Simulation summary

Q: What does PBE+D4 give for monoclinic NaLi2Bi3S6 [C2/m, #12] (+3% (010) biaxial strain)?
A: The CBM effective mass is 0.25 mₑ.

Task: estimate the GGA-PBE result for tetragonal ordered In0.5Ga0.5As [P-4m2, #115] (at the lattice parameters of InGaP2).
Answer: CBM effective mass 0.03 mₑ